First-principles data

Rh3Cu6InSn2 (C2/m), +4.5% [010]/[100] shear strain by PET-OMat-S (machine-learned potential) → E_strain 5.023 meV/atom, shear stress τ 2.474 GPa
InAlS2 (C2) by r²SCAN (remark: doubtful: this method may have relaxed the cell to another structure than the given one) → ⟨ε_∞⟩ 5.750
CsTlSe (C2/m) by r²SCAN → static dielectric constant 9.8
PtPd (I41/amd) by TM → N(E) within ~0.2 eV of E_F 1.914 states/eV per atom, mean Fermi velocity ⟨v_F⟩ 2.841 10⁵ m/s